Computed values

Q: What does DFT (r2SCAN) give for the (11-20) surface of Ga3N2P in P3m1 (6.8 Å film)?
A: The E_vac − E_VBM is 5.39 eV.

Task: estimate the MS1 result for the (100) surface plane of tetragonal Sc2MoSi2 in P4/mbm (13.3 Å thick layer).
Answer: work function 3.65 eV